r²SCAN gives the (1 0 0) facet of Hf2N4NbZr in I-4m2 (slab thickness = 9.0 Å) a DOS within ~0.2 eV of E_F of 0.316 states/eV per atom.
LDA predicts that the (0 0 1) facet of AlCoRu in Cmcm (slab thickness = 4.2 Å) has a net magnetic moment μ of 0.51 Bohr magnetons per atom.
PBEsol gives a slab cut parallel to the (100) plane of AuCaZn3 (≈8 Å thick, Au → Pt substitution at the outermost Au sites) a work function of 3.28 eV.
HSEsol gives CuSn2 in Pnma a DOS within ~0.4 eV of E_F of 0.341 states/eV per atom.